DFT (r2SCAN) run on carbon in Fd3̄m, beryllium substitutional complexed with a magnesium substitutional, net charge -2 e (remark: such values missed their lab check; one k-point can split like atoms by about 0.3 eV) finished: average change in carbon 1s binding energy from its perfect-crystal value for 3 atoms 1.7 Å from the defect center (initial-state approximation) = -3.12 eV, average change in carbon 1s binding energy from its perfect-crystal value for 3 atoms 2.6 Å from the defect center (initial-state approximation) = -4.77 eV, average change in carbon 1s binding energy from its perfect-crystal value for 3 atoms 2.7 Å from the defect center (initial-state approximation) = -0.75 eV, average change in carbon 1s binding energy from its perfect-crystal value for 3 atoms 2.9 Å from the defect center (initial-state approximation) = -1.82 eV, average change in carbon 1s binding energy from its perfect-crystal value for 3 atoms 3.1 Å from the defect center (initial-state approximation) = -0.71 eV
DFT (r2SCAN) run on 4H-silicon carbide, beryllium-for-silicon substitution complexed with a fluorine-for-carbon substitution, 4H polytype, +1 charge state, at the C site with 4 Si neighbors at 1.89 Å and the Si site with 4 C neighbors at 1.89–1.90 Å (remark: such values missed their lab check) finished: initial-state ΔBE(C 1s) vs. defect-free crystal (single atom at r = 2.2 Å from defect center) = -0.50 eV, average change in carbon 1s binding energy from its perfect-crystal value for 2 atoms 2.4 Å from the defect center (initial-state approximation) = -0.47 eV, average change in silicon 2p binding energy from its perfect-crystal value for 2 atoms 2.6 Å from the defect center (initial-state approximation) = 1.52 eV, initial-state ΔBE(Si 2p) vs. defect-free crystal (single atom at r = 3.0 Å from defect center) = 1.44 eV, C 1s BE(defective) − BE(pristine), initial state only, 2-atom mean for the lower-valued of 2 kinds of site at 3.2 Å from the defect centre = 0.58 eV, initial-state C 1s core-level binding energy shift relative to the pristine crystal, averaged over 2 atoms at 3.2 Å from the defect center (higher value of 2 inequivalent site types at that distance) = 0.70 eV